{"compound": "β-Si3N4(0001) surface with 6.0 NH2 and 6.0 NH groups per nm²", "system": "N atom (in C2H7GaN; bonded to 2 H and Ga; accepting 2 H bonds from N, donating an H bond to N) of the adsorbed product of the step N-GaEt2* + NH3 → N-GaEt(NH2)* + C2H6 (earlier: GaEt3 binds at N-H and loses Et as C2H6), coverage 0.67 per nm²", "method": "r2SCAN+rVV10", "remark": "the product may have lower forms", "N-H bond distance [angstrom]": 1.02, "N-Ga bond distance [angstrom]": 1.88, "shortest H···acceptor distance among hydrogen bonds accepted from N [angstrom]": 1.98, "H···N hydrogen-bond length (as donor) [angstrom]": 1.96, "vertical position with respect to the top non-H surface atom prior to adsorption [angstrom]": 0.8}
{"compound": "clean W(110)", "system": "N atom (in C5H16NSi2; bonded to H and 2 Si, and to W of the surface) of reacted SiMe3(NHSiMe3) (split into C5H16NSi2 (on W) and CH3 (on W)), coverage 0.88 per nm²", "method": "r2SCAN+rVV10", "remark": "other products may be lower", "N-H bond distance [angstrom]": 1.02, "distance from N to its nearest bonded Si neighbour [angstrom]": 1.78, "longest N-Si bond distance [angstrom]": 1.82, "nitrogen–tungsten bond distance to the surface [angstrom]": 2.26, "vertical position with respect to the top non-H surface atom prior to adsorption [angstrom]": 2.4}
{"compound": "bare NiAl(110)", "system": "N atom (bonded to H and 2 C, and to Al of the surface) of intact adsorbed HNEt2, coverage 1.08 per nm²", "method": "r2SCAN+rVV10", "N-H bond distance [angstrom]": 1.02, "distance from N to its nearest bonded C neighbour [angstrom]": 1.48, "longest N-C bond distance [angstrom]": 1.49, "nitrogen–aluminum bond distance to the surface [angstrom]": 2.11, "vertical position with respect to the top non-H surface atom prior to adsorption [angstrom]": 2.4}
{"compound": "bare Ru(0001)", "system": "N atom (bonded to H, C and N, and to Ru of the surface) of intact adsorbed 1,2,4-triazole, coverage 0.99 per nm²", "method": "r2SCAN+rVV10", "N-H bond distance [angstrom]": 1.02, "N-C bond distance [angstrom]": 1.45, "N–N bond length [angstrom]": 1.45, "nitrogen–ruthenium bond distance to the surface [angstrom]": 2.12, "vertical position with respect to the top non-H surface atom prior to adsorption [angstrom]": 2.0}
{"compound": "clean, distorted cubic TaN(100) surface", "system": "surface N atom (bonded to H and 4 Ta; 0.3 Å above the adsorbate-free surface's top heavy atom) beside reacted HCOOH (split into CHO2 (on Ta) and H (on N)), coverage 0.65 per nm²", "method": "r2SCAN+rVV10", "remark": "the thin slab distorts; the surface is metastable, as it has a lower form; other products may be lower", "N-H bond distance [angstrom]": 1.03, "distance from N to its nearest bonded Ta neighbour [angstrom]": 2.25, "longest N-Ta bond distance [angstrom]": 2.30}
{"compound": "bare CoSi2(111), ending in a Si-Co-Si trilayer", "system": "N atom (bonded to H, C and Si) of intact adsorbed SiH2(NHtBu)2, coverage 0.91 per nm²", "method": "r2SCAN+rVV10", "remark": "at best metastable, as a reacted form is lower", "N-H bond distance [angstrom]": 1.02, "N-C bond distance [angstrom]": 1.49, "N-Si bond distance [angstrom]": 1.70, "vertical position with respect to the top non-H surface atom prior to adsorption [angstrom]": 3.1}
{"compound": "hydroxylated monoclinic HfO2(-111), with 2.3 terminal OH and 2.3 bridging OH per nm²", "system": "N atom (bonded to H and 2 C, and to Hf of the surface; donating an H bond to O) of intact adsorbed HNMe2, coverage 0.76 per nm²", "method": "r2SCAN+rVV10", "N-H bond distance [angstrom]": 1.03, "N-C bond distance [angstrom]": 1.47, "nitrogen–hafnium bond distance to the surface [angstrom]": 2.43, "H···O hydrogen-bond length (as donor) [angstrom]": 1.88, "vertical position with respect to the top non-H surface atom prior to adsorption [angstrom]": 0.6}
{"compound": "amorphous InGaZnO4 with 6.9 OH per nm²", "system": "N atom (in a molecule with no bond to the surface; bonded to H and 2 Si; accepting an H bond from O, donating an H bond to O) of intact adsorbed SiMe3(NHSiMe3), coverage 0.86 per nm²", "method": "r2SCAN+rVV10", "remark": "one small patch, and a learned potential made the glass; the surface is metastable, as it has a lower form", "N-H bond distance [angstrom]": 1.03, "distance from N to its nearest bonded Si neighbour [angstrom]": 1.75, "longest N-Si bond distance [angstrom]": 1.76, "H···A contact length of the accepted hydrogen bond (D = O) [angstrom]": 1.76, "H···O hydrogen-bond length (as donor) [angstrom]": 1.98, "vertical position with respect to the top non-H surface atom prior to adsorption [angstrom]": 0.9}
{"compound": "clean m-ZrO2(-111)", "system": "N atom (bonded to H and 2 Si, and to Zr of the surface; donating an H bond to O) of intact adsorbed SiMe3(NHSiMe3), coverage 0.75 per nm²", "method": "r2SCAN+rVV10", "remark": "at best metastable, as a reacted form is lower", "N-H bond distance [angstrom]": 1.03, "distance from N to its nearest bonded Si neighbour [angstrom]": 1.78, "longest N-Si bond distance [angstrom]": 1.79, "nitrogen–zirconium bond distance to the surface [angstrom]": 2.63, "H···O hydrogen-bond length (as donor) [angstrom]": 2.05, "vertical position with respect to the top non-H surface atom prior to adsorption [angstrom]": 1.8}
{"compound": "gaseous 1,2,4-triazole", "system": "N atom (bonded to H, C and N), isolated molecule", "method": "r2SCAN+rVV10", "N-H bond distance [angstrom]": 1.01, "N-C bond distance [angstrom]": 1.34, "N–N bond length [angstrom]": 1.35}
{"compound": "SiO2(101) (α-cristobalite, single SiOH: 4.9 nm⁻²)", "system": "N atom (in C12H34N4Zr; bonded to H, 2 C and Zr) of reacted Zr(NEtMe)4 (turned into C12H34N4Zr (with H2 from the slab, on O)), coverage 0.61 per nm²", "method": "r2SCAN+rVV10", "remark": "other products may be lower", "N-H bond distance [angstrom]": 1.02, "N-C bond distance [angstrom]": 1.48, "N-Zr bond distance [angstrom]": 2.41, "vertical position with respect to the top non-H surface atom prior to adsorption [angstrom]": 1.6}
{"compound": "Si(100)-(2×1), with one OH and one H on each dimer, and every OH on the same side of the row", "system": "N atom (in C11H24N3Zr; bonded to H, 2 C and Zr) of reacted ZrCp(NMe2)3 (turned into C11H24N3Zr (with H from the slab, on O)), coverage 0.85 per nm²", "method": "r2SCAN+rVV10", "remark": "other products may be lower", "N-H bond distance [angstrom]": 1.02, "N-C bond distance [angstrom]": 1.47, "N-Zr bond distance [angstrom]": 2.51, "vertical position with respect to the top non-H surface atom prior to adsorption [angstrom]": 2.2}
{"compound": "clean (100) surface of TiN", "system": "N atom (bonded to H and 2 C) of intact adsorbed imidazole, coverage 0.86 per nm²", "method": "r2SCAN+rVV10", "N-H bond distance [angstrom]": 1.00, "distance from N to its nearest bonded C neighbour [angstrom]": 1.35, "longest N-C bond distance [angstrom]": 1.37, "vertical position with respect to the top non-H surface atom prior to adsorption [angstrom]": 4.3}
{"compound": "gaseous borazine", "system": "N atom (bonded to H and 2 B; one of 3 alike), isolated molecule", "method": "r2SCAN+rVV10", "N-H bond distance [angstrom]": 1.01, "N-B bond distance [angstrom]": 1.43}
{"compound": "gaseous diethylamine (HNEt2)", "system": "N atom (bonded to H and 2 C), isolated molecule", "method": "r2SCAN+rVV10", "N-H bond distance [angstrom]": 1.02, "N-C bond distance [angstrom]": 1.45}
{"compound": "clean Ir(111)", "system": "N atom (bonded to 2 H and C, and to Ir of the surface) of intact adsorbed aniline, coverage 0.98 per nm²", "method": "r2SCAN+rVV10", "N-H bond distance [angstrom]": 1.02, "N-C bond distance [angstrom]": 1.45, "nitrogen–iridium bond distance to the surface [angstrom]": 2.20, "vertical position with respect to the top non-H surface atom prior to adsorption [angstrom]": 2.2}
{"compound": "hydroxylated β-Ga2O3(010), with 5.8 terminal OH and 5.8 bridging OH per nm²", "system": "N atom (in C6H6N; bonded to H and C, and to Ga of the surface) of the adsorbed product of the step OH* + aniline → NHPh* + H2O, coverage 0.73 per nm²", "method": "r2SCAN+rVV10", "remark": "the product may have lower forms", "N-H bond distance [angstrom]": 1.01, "N-C bond distance [angstrom]": 1.38, "nitrogen–gallium bond distance to the surface [angstrom]": 1.88, "vertical position with respect to the top non-H surface atom prior to adsorption [angstrom]": -0.1}
{"compound": "a-Al2O3 (7.2 OH/nm²)", "system": "N atom (bonded to H and 2 C, and to Al of the surface) of intact adsorbed HNEtMe, coverage 0.90 per nm²", "method": "r2SCAN+rVV10", "remark": "one small patch, and a learned potential made the glass; the surface is metastable, as it has a lower form", "N-H bond distance [angstrom]": 1.02, "distance from N to its nearest bonded C neighbour [angstrom]": 1.48, "longest N-C bond distance [angstrom]": 1.49, "nitrogen–aluminum bond distance to the surface [angstrom]": 2.04, "vertical position with respect to the top non-H surface atom prior to adsorption [angstrom]": 0.0}
{"compound": "gaseous isocyanic acid (HNCO)", "system": "N atom (bonded to H and C), isolated molecule", "method": "r2SCAN+rVV10", "N-H bond distance [angstrom]": 1.01, "N-C bond distance [angstrom]": 1.21}
{"compound": "NH2/NH3-terminated AlN(0001) (3:1, one adsorbate on each top Al atom)", "system": "surface N atom (bonded to 2 H and N; accepting an H bond from N, donating an H bond to F; 1.1 Å above the adsorbate-free surface's top heavy atom) beside reacted F2 (split into HF (with H from the slab, with no bond to the surface) and F (on Al)), coverage 1.00 per nm²", "method": "r2SCAN+rVV10", "remark": "the slab has an unscreened polarization field; other products may be lower", "N-H bond distance [angstrom]": 1.01, "N–N bond length [angstrom]": 1.45, "H···F hydrogen-bond length (as donor) [angstrom]": 1.96, "H···A contact length of the accepted hydrogen bond (D = N) [angstrom]": 2.00}
{"compound": "surface-hydroxylated anatase TiO2(001) (4.7 OH_t/nm²)", "system": "N atom (in C11H24HfN3; bonded to H, 2 C and Hf) of reacted HfCp(NMe2)3 (turned into C11H24HfN3 (with H from the slab, on O)), coverage 0.78 per nm²", "method": "r2SCAN+rVV10", "remark": "the real surface's full reconstruction is left out; other products may be lower", "N-H bond distance [angstrom]": 1.02, "N-C bond distance [angstrom]": 1.48, "N-Hf bond distance [angstrom]": 2.45, "vertical position with respect to the top non-H surface atom prior to adsorption [angstrom]": 2.0}
{"compound": "clean Cu(111)", "system": "N atom (bonded to 2 H and C, and to Cu of the surface; one of 2 alike) of intact adsorbed ethylenediamine, coverage 1.14 per nm²", "method": "r2SCAN+rVV10", "N-H bond distance [angstrom]": 1.02, "N-C bond distance [angstrom]": 1.47, "nitrogen–copper bond distance to the surface [angstrom]": 2.11, "vertical position with respect to the top non-H surface atom prior to adsorption [angstrom]": 2.2}
{"compound": "clean Mo(110)", "system": "N atom (bonded to 2 H and C, and to Mo of the surface) of intact adsorbed aniline, coverage 0.89 per nm²", "method": "r2SCAN+rVV10", "N-H bond distance [angstrom]": 1.01, "N-C bond distance [angstrom]": 1.44, "nitrogen–molybdenum bond distance to the surface [angstrom]": 2.30, "vertical position with respect to the top non-H surface atom prior to adsorption [angstrom]": 2.3}
{"compound": "2H-MoS2", "space_group": "P63/mmc", "system": "N on S's site next to interstitial H, 2H polytype, at the measured lattice, charge 0, C3v symmetry", "method": "r2SCAN", "N-H bond distance at the defect site [angstrom]": 1.018, "net μ_spin [Bohr magnetons]": 0}